DFT results

Compound & Symmetry & System & Method & Remark & ²⁵Mg Fermi contact term a_iso [MHz] & Axial component b of the ²⁵Mg hyperfine tensor (A∥ = A_iso + 2b) [MHz] \\
\hline
MgO & Fm-3m & Co on Mg's site, charge -1, spin 1, about Oh symmetry, nucleus: Mg with 6 O at 2.01 to 2.11 Å, 4.22 Å from the atom with the most spin, mean of 6 alike & PBEsol on HSE06 geometries & the isotropic part lacks core polarization & -1.48 & -0.14 \\